Relaxed structures from a DFT study of the aqueous cleavage of the Si-N bond of SiF3-NHCH3 (a cluster model of SiCN) by acid hydrolysis with H3O⁺; 3 further explicit waters

They can include metastable forms and fragments. Learned potentials proposed many of the starting structures.

The reactants' complex (1 C, 3 F, 13 H, 1 N, 4 O and 1 Si atoms, charge +1, singlet), relaxed in B3LYP-D4 in a continuum of water:
23
pbc="F F F"
C 1.903 1.56 -1.43
N 0.421 1.539 -1.332
Si -0.48 0.371 -2.15
F -0.088 -1.083 -1.644
F -0.299 0.321 -3.729
F -2.027 0.594 -1.881
O -0.976 -2.463 0.958
O 0.079 1.049 1.363
O -2.208 -0.051 1.492
O 1.354 -1.135 1.627
H 2.307 2.195 -0.63
H 2.296 0.544 -1.291
H 2.244 1.945 -2.403
H 0.028 2.483 -1.389
H -2.633 -0.043 2.364
H -0.979 -2.649 0.005
H -1.258 -3.291 1.38
H 0.674 0.214 1.519
H 0.183 1.279 0.384
H -0.888 0.69 1.466
H -1.909 -0.981 1.346
H 0.598 -1.747 1.451
H 1.658 -1.341 2.525

The products' complex (1 C, 3 F, 13 H, 1 N, 4 O and 1 Si atoms, charge +1, singlet), relaxed in B3LYP-D4 in a continuum of water:
23
pbc="F F F"
C 0.729 0.49 2.753
N 0.339 1.183 1.5
Si 1.55 -0.844 -1.496
F 2.456 -0.328 -2.839
F 2.393 -2.247 -1.465
F 0.612 -1.365 -0.195
O 2.079 0.442 -0.57
O 0.134 -0.784 -2.42
O -2.32 0.27 0.673
O -2.174 -1.042 -1.529
H 0.736 -0.59 2.567
H 1.73 0.826 3.051
H 0.003 0.731 3.54
H -0.604 0.886 1.184
H -2.258 -0.502 -0.657
H 0.314 2.201 1.629
H 2.665 1.068 -1.021
H 0.225 -0.488 -3.339
H 1.012 0.976 0.727
H -2.67 -0.295 1.383
H -2.936 1.021 0.619
H -1.199 -0.925 -1.925
H -2.816 -0.685 -2.169

An intermediate (1 C, 3 F, 13 H, 1 N, 4 O and 1 Si atoms, charge +1, singlet), relaxed in B3LYP-D4 in a continuum of water:
23
pbc="F F F"
C 2.119 0.679 -2.366
N 0.744 0.262 -1.987
Si -0.041 0.927 -0.369
F -0.647 2.243 -1.181
F -1.371 -0.027 -0.655
F 1.337 1.729 0.1
O 0.693 -0.569 0.499
O -2.203 -0.207 2.52
O -0.898 -2.401 1.455
O -0.843 1.455 1.193
H 2.156 1.772 -2.45
H 2.823 0.349 -1.594
H 2.387 0.226 -3.33
H 0.714 -0.763 -1.958
H 1.411 -0.412 1.134
H 0.107 0.516 -2.75
H 0.094 -1.304 0.856
H -3.147 -0.18 2.297
H -1.877 -1.083 2.206
H -0.484 -3.042 2.056
H -1.349 -2.931 0.777
H -1.427 0.786 1.739
H -0.3 1.974 1.81

An intermediate (1 C, 3 F, 13 H, 1 N, 4 O and 1 Si atoms, charge +1, singlet), relaxed in B3LYP-D4 in a continuum of water:
23
pbc="F F F"
C 0.299 0.819 1.558
N 1.033 -0.376 1.063
Si 0.157 -2.095 1.121
F -0.555 -3.604 1.192
F 0.063 -1.925 2.737
F 1.54 -2.717 0.525
O -0.82 0.28 -1.807
O -1.9 2.493 -1.114
O -1.014 -1.489 0.104
O 1.754 0.468 -1.752
H -0.609 0.959 0.961
H 0.937 1.708 1.469
H 0.025 0.668 2.609
H 1.352 -0.184 0.1
H 0.188 0.419 -1.864
H -1.259 1.166 -1.52
H 1.902 -0.464 1.603
H -2.823 2.558 -1.41
H -1.94 2.57 -0.146
H -0.955 -0.391 -1.064
H -1.732 -2.106 -0.112
H 2.147 1.349 -1.861
H 2.213 -0.103 -2.39

The reactants' complex (1 C, 3 F, 13 H, 1 N, 4 O and 1 Si atoms, charge +1, singlet), relaxed in B3LYP-D4 in a continuum of water:
23
pbc="F F F"
C 1.48 -0.52 -2.256
N 0.912 -0.077 -0.935
Si 2.007 0.72 0.172
F 1.193 1.167 1.442
F 2.647 1.982 -0.514
F 3.154 -0.269 0.601
O -1.219 -0.78 2.502
O -1.144 1.621 -1.246
O -0.134 -2.186 0.398
O -2.508 1.22 1.05
H 1.855 0.351 -2.805
H 0.671 -0.997 -2.822
H 2.289 -1.24 -2.085
H 0.478 -0.929 -0.441
H -1.809 -1.256 3.109
H -0.503 -0.442 3.064
H -2.053 0.543 1.604
H 0.071 0.576 -1.114
H -1.733 1.409 -1.987
H -0.84 -2.632 -0.095
H -0.578 -1.766 1.174
H -2.548 2.014 1.604
H -1.689 1.494 -0.423

An intermediate (1 C, 3 F, 13 H, 1 N, 4 O and 1 Si atoms, charge +1, singlet), relaxed in B3LYP-D4 in a continuum of water:
23
pbc="F F F"
C 3.246 -1.61 1.207
N 1.887 -1.51 1.812
Si 0.484 -0.77 0.746
F -0.495 -0.93 2.023
F 0.756 -1.916 -0.359
F 1.298 0.619 0.626
O -0.872 -0.195 -0.219
O -2.402 1.796 0.431
O -2.521 2.256 -2.376
O -0.796 0.21 -2.68
H 3.584 -0.608 0.918
H 3.94 -2.039 1.94
H 3.198 -2.255 0.322
H 1.601 -2.447 2.126
H -0.802 -0.089 -1.268
H 1.955 -0.964 2.68
H -1.458 0.56 0.119
H -1.994 2.474 0.994
H -3.235 1.561 0.873
H -2.536 2.237 -1.395
H -2.198 3.14 -2.609
H -1.211 -0.5 -3.196
H -1.429 0.98 -2.715
